single W adatom on the Ru_0.75Ag_0.25 top layer of Ru(0001); DFT-PBEsol (remark: the same calculation in r2SCAN+rVV10 missed its lab check on metal adatoms; the added element's arrangement is assumed); ΔE_ads from the free atom (negative = exothermic): -7.989 eV
amorphous gallium zinc oxide with an atomic Ga:Zn ratio of 5:1, Ga atom (bonded to 4 O; 3.77 Å from the defect) at interstitial H (charge +1; as a hydroxyl; nearest metals Ga at 2.4 Å, Ga at 2.5 Å, Ga at 2.7 Å, Ga at 3.1 Å and Ga at 3.4 Å); LAK on r²SCAN geometries (remark: such values missed their lab check; a learned potential made the glass; includes a lasting rearrangement of the glass); C_Q (e²qQ/h) of ⁷¹Ga: 13.3 MHz
interstitial C near the interface of Al2O3 on 4H-SiC(0001), 1.0 Å into the amorphous Al2O3 from interface 1, the Si face, (0001), of 4H-SiC against Al2O3, bonded to 1 O + 1 Si at charge +2, bonded to 1 Al + 1 H + 1 O + 1 Si at charge -2; DFT-HSE06 (remark: one site in one model; includes a wider rearrangement of the stack; the defect moves or rebonds away from this site; this method missed its lab check; includes rebonding); optical charge-transition level from charge 0 to -1, relative to the 4H-SiC VBM: 3.48 eV; structural relaxation energy after vertical charging, q = 0 to q = -1: 1.38 eV; optical charge-transition level from charge -1 to 0, relative to the 4H-SiC VBM: 0.74 eV; structural relaxation energy after vertical charging, q = -1 to q = 0: 1.36 eV; mass-weighted distortion ΔQ (0/-1): 13.7 amu^½ Å
Al6Re in Cmcm, off-center Cl on Re's site; DFT-r2SCAN (remark: may depend on the cell's size); Ω_rel (supercell size: 224 sites): 12.4 Å3; separation between the defect atom and its nearest Al neighbour: 2.35 Å; distance of the Cl defect atom from the centre of its site: 1.27 Å
4H-CSi in P63mc, hexagonal, platinum-for-silicon substitution (PtSi), 4H polytype, charge -1, spin 3/2, on the hexagonal site of Si, about C3v symmetry, nucleus: C with 3 Si at 1.84 Å and 1 Pt at 2.09 Å, 2.09 Å from the atom with the most spin; PBEsol on HSE06 geometries; A_iso(¹³C): 9.91 MHz; b(¹³C) (where A∥ = a + 2b): 5.55 MHz; local spin population from Voronoi analysis: 0.245 electrons
(001)Si/SiO2 structure, Si atom (bonded to 1 O at 1.59 Å and 2 Si at 2.29 to 2.40 Å; bonded to the added O; 0.7 Å into the Si from the interface) at a Si dangling bond (backed by three Si, a model of the Pb1 centre) with added O (charge +1; 0.8 Å into the Si from the interface) in a stack; DFT-HSE06 (remark: one small model of the interface; the defect has rebonded away from its first site); IAO-derived net atomic charge q(Si) in the ground state: 0.75 e
non-crystalline In–Ga–Zn oxide with [In]:[Ga]:[Zn] = 4:1:1, In atom (bonded to 6 O; 3.94 Å from the defect) at interstitial H (charge -1; as H on metal; nearest metals Ga at 1.6 Å, In at 2.8 Å, In at 3.1 Å, In at 3.3 Å and Ga at 3.3 Å); DFT-r2SCAN (remark: not checked against measurements; a learned potential made the glass; usually not the lowest form at this charge; without the cell's charged background, about 0.2 eV higher per unit of positive charge; with the core hole its sign may differ); In 1s BE shift (initial state only) vs. mean In BE of the defect-free film: 0.26 eV; ΔEB(In 1s, initial state) with respect to the same site in the defect-free cell: -0.22 eV
cubic O3Sc2 in Ia-3, cubic, fluorine-for-oxygen substitution (FO), net spin 1 μB at charge 0 and 0 μB at charge -1; DFT-r2SCAN (remark: one charge would lose its carrier to a band); total mass-weighted distortion ΔQ (0/-1): 1.70 amu^½ Å; largest atom displacement on changing charge state, 0/-1: 0.12 Å